We ran HSE06 hybrid DFT on interstitial H in amorphous In-Ga oxide (In:Ga = 1:1) (180-atom sample no. 4) (remark: a learned potential made the glass; not checked against measurements; the RPA puts such levels lower in energy) and found that its level depth EC − ε(+1/-1) with each charge at its own most stable site (charge -1 limited to the hydride form) is -0.87 eV and its depth of the thermodynamic transition level ε(+1/-1) below the CBM, using the most stable site for each charge is -0.28 eV.
We ran HSE06-D3(BJ)//r2SCAN+rVV10 on MoCl5 adsorbed on a full inhibitor layer of acetic acid (bound by AcOH + OH* → C2H3O2* + H2O; 5.4 per nm²), less one molecule per cell, on OH-terminated amorphous Al2O3 (7.2 OH nm⁻²) (simulation cell cross-section 1.11 nm²) (remark: not checked against measurements; includes a rearrangement of the surface; one patch of a glass that a learned potential made; the reference layer relaxed to a lower form; the slab has a lower form) and found that its energy of molecular adsorption, with negative values meaning bound is -1.33 eV.
We ran r2SCAN+rVV10 on rescaled r2SCAN geometries on the point defect C_{i} in cubic ruthenium monosilicide [Pm-3m, cubic] (most favorable position, C surrounded by 2 Si and 4 Ru atoms, supplied by CH4 decomposition with H2 evolution) (remark: not checked against measurements) and found that its E_sol (no ZPE) is 4.80 eV and its ΔE_sol (with r2SCAN ZPE correction) is 4.26 eV.
We ran r2SCAN on HSE06 geometries on H_{i}–N_{i} in wurtzite aluminium nitride (charge -1, spin 1/2, about Cs symmetry, nucleus: N with 4 Al at 1.82 to 2.00 Å, 2.34 Å from the atom with the most spin) (remark: this charge is never the stable one; in a test radical the isotropic part was over 25% off the all-electron value) and found that its ¹⁴N isotropic hyperfine coupling constant is 30.5 MHz and its axial part b of the ¹⁴N hyperfine interaction (A∥ = a_iso + 2b) is 6.23 MHz.
We ran HSE06 hybrid DFT on the point defect Nb_{Zr} in monoclinic zirconium(IV) oxide (remark: this method missed its lab check on levels) and found that its ZPL for capture of a valence-band hole (initial charge state 0) is 3.85 eV, its lattice relaxation energy for hole capture by the 0 charge state is 0.92 eV, its average vibrational quantum for hole capture by a center of charge 0 is 79 meV, its lower bound on the Huang–Rhys factor S for hole capture in charge state 0 is 11.6, its classical hole capture barrier (q = 0) is 2.34 eV and its PL peak position for radiative hole capture by the 0 charge state is 2.93 eV.
We ran r2SCAN meta-GGA on a Zn atom (bonded to 4 O at 1.89 to 2.12 Å) in a-InGaZnO4 obtained at a quenching rate of 3 K ps⁻¹ (sample 4, generated by quenching, no defect introduced) (remark: such values missed their lab check; a learned potential made the glass; the sign means little, as η is near 1) and found that its C_Q(⁶⁷Zn) is 31.4 MHz and its electric field gradient asymmetry parameter is 0.94.
We ran r2SCAN+rVV10 on one gold atom on an unsupported, defect-free monolayer of 1T-HfS2 (remark: not checked against measurements) and found that its permeation barrier across the sheet, referenced to the landing site is 2.51 eV.
When the Σ25 (710)[001] symmetric tilt grain boundary in β-Sn is calculated with r2SCAN meta-GGA (remark: this method missed its lab check; r2SCAN puts another bulk phase lower; a lower structure may exist; sensitive to the k-points; may depend on the cell's size; the boundary is a wide layer), the GBE (grain boundary energy) is 0.247 J m-2 and the GB excess volume per unit area is 0.11 Å.
When the reaction RuO4 → RuO4* (in which the surface's Si-N bond parts) at a full inhibitor layer of pivalic acid (bound by tBuCOOH + NH2* → C5H9O2* + NH3; 3.4 per nm²) on amorphous Si3N4 with 4.3 NH2 and 4.3 NH per nm² (1.16 nm² cell, gas at 10 Pa) is calculated with transition-state theory on HSE06-D3(BJ)//r2SCAN+rVV10 (remark: not checked against measurements; a structure isn't fully relaxed; from a constrained structure, not a true saddle; its edge-sharing tetrahedra may be unusually reactive; its electronic state is in doubt; one patch of a glass that a learned potential made; other bonds change too; the final products' energy is unknown; the slab has a lower form; with estimated vibrations), the log₁₀ of the net reaction rate per surface site (s⁻¹) at 150 °C, side reactions ignored is -29.5, the log₁₀ of the net reaction rate per surface site (s⁻¹) at 250 °C, side reactions ignored is -23.7 and the log₁₀ of the net reaction rate per surface site (s⁻¹) at 350 °C, side reactions ignored is -19.7.
When AlMe3 adsorbed on hydroxylated β-Ga2O3(010), with 5.8 terminal OH and 5.8 bridging OH per nm² (adsorbed as the whole molecule, 0.73 per square nanometre) is calculated with RPA+rSE@PBEsol//r2SCAN+rVV10 (remark: not checked against measurements; counts from the monomer, though the vapour can be largely dimers; at best metastable, as a reacted form is lower in r2SCAN+rVV10), the adsorption energy (negative if bound) is -1.48 eV.
We ran CCSD(T)//PBE0-D3(BJ) on the gas-phase reaction NH3 → NH2 + H (remark: not checked against measurements) and found that its bond dissociation enthalpy (BDE) at 298 K is 445.8 kJ/mol.
When gaseous Ru(CO)4(N2) is calculated with ωB97M-V//PBE0-D3(BJ), the multiplicity of the most stable spin state is 1.
We ran B2GP-PLYP-D3(BJ)//ωB97X-D3(BJ) on the gas-phase dissociation SiH3(hfac) → SiH2(hfac) + H (hfac: hexafluoroacetylacetonato) (remark: not checked against measurements) and found that its bond dissociation energy (BDE) at 0 K is 1.70 eV.
When CaC2-type yttrium dicarbide is calculated with r2SCAN meta-GGA (remark: not checked against measurements), the open-sheet share of the Fermi surface area is 76 % and the Se,closed/SFS (area ratio, closed electron pockets to total Fermi surface) is 24 %.
We ran r2SCAN on HSE06 geometries on the point defect Ni_{i} in 4H-carborundum (4H polytype, charge +1, spin 1/2, about Cs symmetry, nucleus: Si with 4 C at 1.85 to 1.89 Å, 3.79 Å from the atom with the most spin, mean of 2 alike) and found that its Voronoi spin population of the atom is 0.010 electrons.
We ran r2SCAN meta-GGA on the point defect Cu_{i} in t-hafnium(IV) oxide (remark: this charge state isn't settled) and found that its shortest Cu–O separation, defect charge +3 is 1.94 Å, its shortest Cu–O separation, defect charge +2 is 1.94 Å, its shortest Cu–O separation, defect charge -1 is 2.03 Å and its shortest Cu–O separation, defect charge -2 is 2.02 Å.
We ran r2SCAN+rVV10 on a wurtzite Al0.67Sc0.33N (0001) film sandwiched between short-circuited SrO-terminated SrRuO3(001) electrodes (8 cation planes thick, ordered alloy with zigzag chains of the rarer cation, cubic perovskite SrRuO3 strained to fit the film, abrupt single-domain model, polarity named as it started, at the interface that the polarization points away from) (remark: not checked against measurements; the electrode is strained by up to 6.2%; the film didn't stay uniform, so its phase and any polarization are only the starting ones; an electrode reconstructed) and found that its interface distance d from the film's terminal cations to the electrode's first atomic layer is 2.72 Å, its buckling Δz of the first electrode plane is 0.23 Å, its QTAIM charge per unit area on the closer half of the electrode is 1.67 e/nm², its average Bader charge of the film's outermost N atoms is -2.08 e and its maximum vertical offset Δz of the film's N from its outermost cations (positive toward the electrode) is 0.53 Å.
We ran r2SCAN+rVV10//rev-vdW-DF2 on dissociation of adsorbed SiF2N(CH3)2 into adsorbed SiFN(CH3)2 and an adsorbed F atom on Ni-terminated δ-Ni2Si(100) (axes b < a < c) (remark: not checked against measurements) and found that its reaction energy with each species adsorbed separately is 0.69 eV.
We ran ωB97M-V//ωB97X-D3(BJ) on O atom loss from gas-phase IrOBr3⁻ to give IrBr3⁻ (remark: not checked against measurements; unsure, as CCSD(T) disagrees; a ground state's spin is unsure) and found that its dissociation energy at 0 K is 3.93 eV.
We ran r2SCAN+rVV10//rev-vdW-DF2 on the bimolecular surface step from Al(N(CH3)2)3* + TaI5* to Al(N(CH3)2)3I* + TaI4* on Al3Ta(110) terminated by Al atoms (remark: the same calculation in rev-vdW-DF2 missed its lab check) and found that its ΔE‡ from the separately adsorbed reactants is 1.22 eV.
We ran ωB97X-D3(BJ) on gaseous Ru(allyl)I(CO)3⁻ (doublet, rearranged, anion of: (allyl)tricarbonyliodoruthenium) and found that its q_Hirshfeld(Ru) is 0.23 e, its q_Hirshfeld(I) is -0.40 e, its Hirshfeld spin on Ru is 0.56 and its Hirshfeld spin on I is 0.07.
When cleavage of hydrogen from surface-bound SiHCl, with SiCl and H both staying adsorbed, on NbSi2(10-12) terminated by silicon is calculated with rev-vdW-DF2 (remark: this method missed its lab check), the Ea from the adsorbed reactant is 0.05 eV.
We ran r2SCAN on r2SCAN+rVV10 geometries on a surface Si atom (bonded to H and 2 Si, and to Cl of the adsorbate; level with the adsorbate-free surface's top heavy atom; one of 2 alike) beside reacted Cl2 (split into 2 × Cl (on Si)) on dimerized Si(100) (2×1) with a monolayer of H, one on each dimer atom (surface coverage 0.85 nm⁻²) (remark: other products may be lower) and found that its Bader effective charge of silicon in the ground state is 1.25 e, its q_Bader(Si) with the core hole (hole charge included) is 0.17 e and its highest minus lowest initial-state Si 2p3/2 core-level shift (CLS) among like atoms is 0.14 eV.
When the reaction Mo(C6H6)2* → Mo(cyclo[CCHCHCHCHCH])(C6H6)* + H* on Mo(110) precovered with 1.1 C6H6 per nm² (cell cross-section 1.75 nm^2) is calculated with harmonic transition-state theory on r2SCAN+rVV10//rev-vdW-DF2 (remark: the same calculation in rev-vdW-DF2 missed its lab check on clean surfaces' barriers; may be too fast, as any rise to the separated fragments isn't counted), the log10 of the rate constant of the forward reaction in s⁻¹ at 200 °C is 6.4, the log10 of the rate constant of the forward reaction in s⁻¹ at 300 °C is 7.6 and the log10 of the rate constant of the forward reaction in s⁻¹ at 400 °C is 8.4.
When the NbN/o-HfO2/NbN stack in short circuit ((001)-oriented Pca2_1 film, N-terminated (111) electrodes) (NaCl-type NbN strained onto a film of 8 cation planes, sharp-interface monodomain model, polarization relative to the cubic CaF₂-type structure) is calculated with HSE06 band edges on the r2SCAN+rVV10 line-up (remark: this method missed its lab check; an electrode reconstructed), the n-type Schottky barrier with polarisation pointing away from the interface is 3.48 eV, the electron injection barrier at the electrode to which the polarization points is 4.51 eV, the hole Schottky barrier height with polarization pointing away from the interface is 2.76 eV and the Schottky barrier for holes ΦBp (P toward the contact) is 1.73 eV.
When an O atom (neighbours Zn at 1.99 Å (which has 4 O), In at 2.13 Å (4 O), In at 2.26 Å (6 O), In at 2.38 Å (5 O); 2.69 Å from the defect) at interstitial H (charge 0; as H on metal; nearest metals In at 1.9 Å, Ga at 2.5 Å, In at 3.0 Å, Zn at 3.2 Å and In at 3.3 Å) in amorphous In-Ga-Zn oxide (In:Ga:Zn = 2:1:1) is calculated with LAK on r2SCAN geometries (remark: a learned potential made the glass; the structure isn't a minimum in HSE06; this form is never the stable one in HSE06), the local s spin magnetization inside the PAW sphere is 0.003 electrons and the l = 1 projected spin population in the atom's PAW augmentation sphere is 0.146 electrons.
We ran CCSD(T)//PBE0-D3(BJ) on the gas-phase reaction SiH3(NHMe) → SiH2 + MeNH2 (remark: not checked against measurements) and found that its Δ‡H at 298 K (one step) is 289.6 kJ/mol.
When the gas-phase dissociative electron attachment e⁻ + Hmmp → mmp + H⁻ (parent molecule: 1-methoxy-2-methyl-2-propanol, mmp: 1-methoxy-2-methyl-2-propoxyl radical) is calculated with ωB97M-V//ωB97X-D3(BJ) (remark: not checked against measurements), the thermochemical threshold Eth(0 K) is 3.73 eV.
When the product complex (PC) for the silylation HfCl4(g) + SiHCl3(g) → Hf(SiCl3)Cl3(g) + HCl(g) (total electron spin 0) is calculated with r2SCAN-D4//ωB97X-D3(BJ) (remark: not checked against measurements), the ΔH(298 K) relative to separated reactants is 167.1 kJ/mol.
When the ionizing collision of an electron with a free NbF2 molecule producing NbF + F⁺ + 2e is calculated with PBE0-D3(BJ)//ωB97X-D3(BJ) (remark: not checked against measurements), the thermochemical threshold Eth(0 K) is 23.88 eV.
When C2H5(ads) → CH3(ads) + CH2(ads) on mixed-terminated (Ni/Si) NiSi(111) is calculated with RPBE//rev-vdW-DF2 (remark: not checked against measurements), the reaction energy with each species adsorbed separately is -0.21 eV.
When the N-for-O substitution in amorphous Ga-Zn oxide with 1 Ga to every 1 Zn (for EF at the conduction band minimum and ½N2 and ½O2 reservoirs, at the oxygen site formerly bound to gallium at 1.84 and 1.89 Å and zinc at 1.91 Å) is calculated with r2SCAN meta-GGA (remark: a learned potential made the glass; not checked against measurements, and a related check on crystals missed; one site in one model), the formation energy of the defect in the +1 charge state is 5.62 eV and the formation energy of the defect in the -1 charge state is 3.42 eV.